According to r2SCAN+rVV10, Fm-3m Co2MnAl(111) on C2/c Y2SiO5(10-1) (remark: this method failed a lab check: work of separation) has a work of separation per unit area of 1.45 J/m2.